{"formula": "Sc6O", "sg": "P-31m, No. 162", "xc": "DFT (r2SCAN)", "volume [Å³ per atom]": 20.9}
{"formula": "NaAu4In2(100) surface", "sg": "I4/mcm, No. 140", "xc": "DFT (r2SCAN)", "work function [eV]": 3.49}